{"formula": "MnAs2O6", "sg": "P-31m", "case": "up-up-down spin configuration", "xc": "AM05+U", "largest on-site spin moment [μ_B]": 4.667, "ΔE vs. the calculation with initially parallel spins [meV per Mn atom]": -2.590}